a-In–Ga–Zn–O with cation ratio In:Ga:Zn = 2:2:1, O atom (bonded to 2 In, 1 Ga and 1 Zn; 2.85 Å from the defect) at interstitial H (charge -1; as H on metal; nearest metals Ga at 1.8 Å, In at 2.0 Å, In at 2.7 Å, In at 3.0 Å and Ga at 3.0 Å) / r²SCAN (remark: not checked against measurements; a learned potential made the glass; usually not the lowest form at this charge; without the cell's charged background, about 0.2 eV higher per unit of positive charge; with the core hole its sign may differ) / initial-state O 1s core-level shift (CLS) from the mean O binding energy in the defect-free film 0.22 eV / defect-induced initial-state shift in the O 1s binding energy of the same atom 0.11 eV
amorphous InGaZnO₄ cooled from the melt at 270 K/ps, O atom (bonded to 1 In, 2 Ga and 1 Zn; 2.96 Å from the defect) at an O vacancy (charge +2; the missing O was bonded to 1 In, 1 Ga and 1 Zn; nearest metals In at 2.6 Å, Zn at 2.7 Å, Zn at 2.8 Å, Ga at 2.9 Å and In at 3.1 Å) / r²SCAN (remark: not checked against measurements; a learned potential made the glass; includes a lasting rearrangement of the glass; without the cell's charged background, about 0.2 eV higher per unit of positive charge; with the core hole its sign may differ) / initial-state O 1s core-level shift (CLS) from the mean O binding energy in the defect-free film 0.37 eV / defect-induced initial-state shift in the O 1s binding energy of the same atom 0.08 eV
a-In–Ga–Zn–O with cation ratio In:Ga:Zn = 4:2:3, O atom (bonded to 3 In and 1 Ga; to 2 In and 1 Ga without the defect; 2.97 Å from the defect) at interstitial H (charge +1; as a hydroxyl; nearest metals Zn at 2.4 Å, In at 2.5 Å, Zn at 2.6 Å, In at 2.7 Å and Ga at 3.0 Å) / r²SCAN (remark: not checked against measurements; a learned potential made the glass; without the cell's charged background, about 0.2 eV higher per unit of positive charge; with the core hole its sign may differ) / initial-state O 1s core-level shift (CLS) from the mean O binding energy in the defect-free film 0.55 eV / defect-induced initial-state shift in the O 1s binding energy of the same atom 0.23 eV
amorphous indium-gallium oxide (3:1 In:Ga), O atom (bonded to 4 In; to 3 In without the defect; 3.21 Å from the defect) at an O vacancy holding one H (charge +1; as H on metal; the missing O was bonded to 3 In and 1 Ga; nearest metals In at 2.1 Å, In at 2.4 Å, In at 2.5 Å, Ga at 3.2 Å and Ga at 3.4 Å) / r²SCAN (remark: not checked against measurements; a learned potential made the glass; includes a lasting rearrangement of the glass; without the cell's charged background, about 0.2 eV higher per unit of positive charge; with the core hole its sign may differ) / initial-state O 1s core-level shift (CLS) from the mean O binding energy in the defect-free film 0.03 eV / defect-induced initial-state shift in the O 1s binding energy of the same atom 0.15 eV